Computed values

Calculations on Sc8AsTe4Se3 (R-3m) with DFT (r2SCAN) yield a nearest neighbours (Sc–As) of 2.66 Å, a nearest neighbours (Sc–Se) of 2.70 Å and a nearest neighbours (Sc–Te) of 2.98 Å. With hybrid DFT (HSE06), we obtain for AmCrLiF$_{6}$ (No. 14) a computed least direct gap of 0.46 eV. Calculations on AuAgTl$_{2}$Te$_{2}$ (No. 187) with r2SCAN+rVV10 yield an interband ε2 (3 eV) of 17 and an interband ε2 (5 eV) of 8.0. With DFT (r2SCAN), we obtain for Ni$_{2}$MgCa$_{2}$ (No. 71) a plasma frequency of 4.37 eV, a rms Fermi velocity of 5.63 ×10⁵ m/s, a resistivity times mean free path of 15.2 ×10⁻¹⁶ Ω m², a lowest plasma frequency of 3.76 eV, a highest plasma frequency of 4.72 eV and a resistivity times mean free path along best axis of 12.9 ×10⁻¹⁶ Ω m². With DFT (r2SCAN), we obtain for Sn$_{3}$Ti$_{5}$Si (No. 193) an electrons per atom (filled shells, Si 3p) of 3.0 and a band centre from the Fermi level (filled shells, Si 3p) of -3.52 eV. Calculations on VCu$_{2}$KS$_{4}$ (No. 40) with r2SCAN shifted to the HSE06 gap yield a refractive index at 589 nm (along a) of 2.79, a refractive index at 589 nm (along b) of 2.80 and a refractive index at 589 nm (along c) of 3.00. With hybrid DFT (HSE06), we obtain for Sn$_{2}$Te$_{3}$ (No. 62) a computed least direct gap of 0.57 eV, a computed band gap with spin-orbit coupling of 0.38 eV and a computed least direct gap with spin-orbit coupling of 0.56 eV. With DFT (r2SCAN), we obtain for PdYP (No. 11) an electrons per atom (filled shells, Y 4d) of 2.1, a band centre from the Fermi level (filled shells, Y 4d) of -3.34 eV, an electrons per atom (filled shells, Pd 4d) of 9.3, a band centre from the Fermi level (filled shells, Pd 4d) of -3.55 eV, an electrons per atom (filled shells, P 3p) of 3.8 and a band centre from the Fermi level (filled shells, P 3p) of -3.94 eV. With DFT (r2SCAN), we obtain for MoTl$_{2}$O$_{4}$ (No. 5) a bulk modulus of 23 GPa. With DFT (r2SCAN), we obtain for GaPd$_{9}$Mn$_{2}$ (No. 123) an electrons per atom (filled shells, Mn 3d) of 5.4, a band centre from the Fermi level (filled shells, Mn 3d) of -2.88 eV, an electrons per atom (filled shells, Pd 4d) of 9.3, a band centre from the Fermi level (filled shells, Pd 4d) of -2.71 eV, an electrons per atom (filled shells, Ga 4s) of 1.2 and a band centre from the Fermi level (filled shells, Ga 4s) of -6.43 eV. With r2SCAN+rVV10, we obtain for K$_{4}$SiP$_{4}$S$_{12}$ (No. 15) an energy above hull of 0.0 meV/atom, a cohesive energy of 3.68 eV/atom and a density of 2.17 g/cm³. With DFT (r2SCAN), we obtain for Au$_{5}$MgSb (No. 123) a mean Bader basin volume (Mg) of 5.6 Å³, a mean Bader basin volume (Au) of 21.8 Å³ and a mean Bader basin volume (Sb) of 22.9 Å³. With r2SCAN+U+rVV10, we obtain for VRb$_{2}$IBr$_{5}$ (No. 44) a quadrupole coupling size (I) of 695 MHz and a highest NQR line (I) of 208 MHz. Calculations on YRh3O6 (Cmmm) with DFT (r2SCAN) yield a net magnetic moment of 0.00 μB/atom. Calculations on Zn$_{10}$Cu$_{2}$Zr (No. 69) with DFT (r2SCAN) yield a permittivity at 633 nm (ε1) of -3.4 and a permittivity at 633 nm (ε2) of 17. Calculations on Li3TbBi2S6 (C2/m) with DFT (r2SCAN) yield a nearest neighbours (Li–S) of 2.70 Å, a nearest neighbours (Tb–S) of 2.76 Å and a nearest neighbours (Bi–S) of 2.80 Å. Calculations on Ag$_{2}$IrLa$_{8}$ (No. 12) with DFT (r2SCAN) yield a states at the Fermi level of 0.96 per eV per atom. With DFT (r2SCAN), we obtain for Sn$_{2}$Ni$_{4}$SrBa (No. 187) a states at Fermi level with spin-orbit coupling of 0.67 per eV per atom. With r2SCAN+rVV10, we obtain for Na2S·5H2O (Cmcm) a nearest neighbours (O–H) of 0.98 Å, a nearest neighbours (H–S) of 2.27 Å and a nearest neighbours (Na–O) of 2.33 Å. Calculations on InAu$_{3}$Ba$_{3}$ (No. 12) with DFT (r2SCAN) yield a mean Bader basin volume (Ba) of 30.2 Å³, a mean Bader basin volume (Au) of 36.1 Å³ and a mean Bader basin volume (In) of 28.3 Å³. With r2SCAN+U, we obtain for FeBiSbO$_{6}$ (No. 149) a wavelength (dip in reflectance) of 700 nm and a reflectance (dip in reflectance) of 11 %. With DFT (r2SCAN), we obtain for Ti2FeRu2Rh3B2 (Pbam) a states at the Fermi level per eV per atom of its element (Ti 3d) of 0.54, a states at the Fermi level per eV per atom of its element (Fe 3d) of 0.14, a states at the Fermi level per eV per atom of its element (Ru 4d) of 0.20, a states at the Fermi level per eV per atom of its element (Rh 4d) of 0.26 and a states at the Fermi level per eV per atom of its element (B 2p) of 0.097. Calculations on BiGa$_{2}$Rh$_{5}$Y$_{2}$ (No. 127) with DFT (r2SCAN) yield a volume of 17.5 Å³/atom. With r2SCAN+U+rVV10, we obtain for CrTl$_{4}$Br$_{6}$ (No. 128) an energy above hull of 0.0 meV/atom, a density of 6.67 g/cm³ and a formation energy with spin-orbit coupling of -0.899 eV/atom.